First-principles data

## cubic Ag₄TeO₄S (space group P2₁3), Zn(Ag) (3-fold site), 1 in 16
vdW-DF2 results
remark: doubtful: it includes the strain energy of another functional's geometry
substitutional energy: -0.55 eV